Calculated properties

Within MVS, monoclinic Pb4SnSTe4 in C2/m, #12 is found to have a calculated largest spacing between adjacent energy levels near the Fermi level of 0.747 eV and a calculated occupied-unoccupied gap of 0.747 eV.
Within rev-vdW-DF2, hexagonal Y4As3Te in P6_3/mmc, #194 is found to have a density of states N(E) averaged over approximately EF ± 0.4 eV of 0.259 states/eV per atom.